Simulation summary

Task: estimate the LMBJ result for RbCs2TeH in P4/mmm.
Answer: calculated E_g^dir 3.192 eV